Formula, System, Theory, Remark, "max(Ej − Ei) over all states i and later states j of the reaction path, including the desorbed state [eV]"
"hydroxylated monoclinic HfO2(-111), with 2.3 terminal OH, 2.3 bridging OH and 2.3 H2O per nm²", "reaction O-H* + Ti(OiPr)4 → O-Ti(OiPr)3* + iPrOH (first ligand exchange), 1.31 nm² cell", rev-vdW-DF2//r²SCAN+rVV10, r2SCAN+rVV10 missed its lab check on barriers; a higher saddle may lie on the way; includes a rearrangement after desorption, 0.60